Computed values

At the PET-MAD-S 1.6 (machine-learned potential) level, NaRaAgAs2 [F222] shows a bulk modulus B of 43 GPa.
At the PBEsol level, ScLuLa2O6 [P-6m2] shows a bulk modulus B of 143 GPa.
At the r2SCAN level, InAl2GaP2Sb2 [P1] shows a bulk modulus B of 66 GPa.
At the MACE-MPA-0 (machine-learned potential) level, Bi2BaAs [C2/m] shows a bulk modulus B of 29 GPa.
According to PET-OMat-S (machine-learned potential), Ga3B4P7 [I-4m2] has a bulk modulus B of 114 GPa.
At the PBEsol level, Co8V [I4/mmm] (remark: doubtful) shows a bulk modulus B of 237 GPa.
According to EAM (force field), AgPdZr4 [P4/mmm] has a bulk modulus B of 121 GPa.
At the PBEsol level, wolframite-type TaGaO4 shows a bulk modulus B of 212 GPa.
According to SevenNet-0 (machine-learned potential), Ge4N4SO [Cm] has a bulk modulus B of 71 GPa.
According to SevenNet-0 (machine-learned potential), Al4NiCuRh6 [I4/mmm] has a bulk modulus B of 198 GPa.
At the PET-MAD-S 1.6 (machine-learned potential) level, Zr3HfSiC2 [Cmcm] shows a bulk modulus B of 153 GPa.
At the MACE-MPA-0 (machine-learned potential) level, GaAlSiO5 [Cmc21] shows a bulk modulus B of 209 GPa.
At the MACE-MPA-0 (machine-learned potential) level, Ru4Mn2Mo5Ta [I4mm] shows a bulk modulus B of 214 GPa.
At the PET-OMat-S (machine-learned potential) level, Ga3In3P2As4 [Pm] shows a bulk modulus B of 57 GPa.
At the PBEsol level, Co2FeMn [P4/mmm] shows a bulk modulus B of 220 GPa.
According to r2SCAN, GaCo8 [I4/mmm] has a bulk modulus B of 196 GPa.